{"formula": "tetragonal GeO₂", "sg": "I4₁/amd, #141", "xc": "HSE", "magnetic moment [μB/atom]": 0.00}
{"formula": "orthorhombic Y₃Zr₂InSn₂", "sg": "Cmcm, #63", "xc": "r²SCAN", "magnetic moment [μB/atom]": 0.00}
{"formula": "Sc6Hf2Zr", "sg": "Amm2", "xc": "GGA-PBEsol", "magnetic moment [μB/atom]": 0.00}
{"formula": "orthorhombic Co₂O₃", "sg": "Fddd, #70", "xc": "r2SCAN+U", "magnetic moment [μB/atom]": 0.00}
{"formula": "monoclinic CsAlGeO₄", "sg": "P2₁, #4", "xc": "r2SCAN0", "magnetic moment [μB/atom]": 0.00}
{"formula": "monoclinic Sr₃Si₂O₇", "sg": "P2₁/c, #14", "xc": "r²SCAN", "magnetic moment [μB/atom]": 0.00}
{"formula": "Hf3Nb2Sb3", "sg": "P4/nmm", "xc": "r²SCAN", "magnetic moment [μB/atom]": 0.00}
{"formula": "cubic Sn₂Nb₃O₉", "sg": "I23, #197", "xc": "r²SCAN", "magnetic moment [μB/atom]": 0.07}